| compound | symmetry | system | method | density of states N(E) averaged over approximately EF ± 0.4 eV [states/eV per atom] |
|---|---|---|---|---|
| V3Mo3B4 | C2 | - | HSE06 | 0.328 |
| Hf4Zr3N8 | C2/m | neutral V(Zr) (site 1 of 2), 30-atom host supercell | PBEsol | 0.162 |
| Au5AgSb | P4/mmm | - | PBEsol | 0.402 |
| Ir4CuGa3 | I4/mmm | - | PBEsol | 0.383 |